{"formula": "zincblende Ge0.5Si0.5", "case": "Y substitutional on Si, ordered structure, charge state +1, off-center Y", "xc": "hybrid DFT (HSE06)", "remark": "rough, as its electronic state depends on the k-points", "on-site spring constant k_min of yttrium in the most compliant direction [eV/Å²]": 4.4, "intermediate principal value of the onsite force-constant tensor Φii of the yttrium atom [eV/Å²]": 7.0, "Y self-force constant along the stiffest principal axis [eV/Å²]": 13.6}
{"formula": "zinc-blende GaP", "sg": "F-43m", "case": "Y on Ga's site, neutral", "xc": "DFT (r2SCAN)", "on-site IFC of Y (isotropic) [eV/Å²]": 11.3}
{"formula": "tetragonal GeO2", "case": "Y substitutional on Ge, charge state -1", "xc": "hybrid DFT (HSE06)", "on-site spring constant k_min of yttrium in the most compliant direction [eV/Å²]": 14.6, "intermediate principal value of the onsite force-constant tensor Φii of the yttrium atom [eV/Å²]": 26.2, "Y self-force constant along the stiffest principal axis [eV/Å²]": 34.3}
{"formula": "GaInZnO4", "sg": "#160", "case": "Y substitutional on In, ordered structure, neutral charge state", "xc": "DFT (r2SCAN)", "on-site spring constant k_min of yttrium in the most compliant direction [eV/Å²]": 8.8, "intermediate principal value of the onsite force-constant tensor Φii of the yttrium atom [eV/Å²]": 18.2, "Y self-force constant along the stiffest principal axis [eV/Å²]": 18.2}
{"formula": "Ge", "case": "Y substitutional, defect charge +1, Y relaxes away from the ideal site", "xc": "DFT (r2SCAN)", "remark": "rough, as an atom is too loosely held to be harmonic; sensitive to a small gap between the defect's levels", "on-site spring constant k_min of yttrium in the most compliant direction [eV/Å²]": 3.8, "intermediate principal value of the onsite force-constant tensor Φii of the yttrium atom [eV/Å²]": 6.2, "Y self-force constant along the stiffest principal axis [eV/Å²]": 13.4}
{"formula": "β-SiC", "case": "Y substitutional on C, defect charge +3, Y relaxes away from the ideal site", "xc": "hybrid DFT (HSE06)", "remark": "from a small supercell, whose images affect the defect strongly", "on-site spring constant k_min of yttrium in the most compliant direction [eV/Å²]": 8.0, "intermediate principal value of the onsite force-constant tensor Φii of the yttrium atom [eV/Å²]": 19.1, "Y self-force constant along the stiffest principal axis [eV/Å²]": 31.7}
{"formula": "diamond (C)", "case": "Y substitutional, charge state -1", "xc": "hybrid DFT (HSE06)", "remark": "from a small supercell, whose images affect the defect strongly", "on-site IFC of Y (isotropic) [eV/Å²]": 35.0}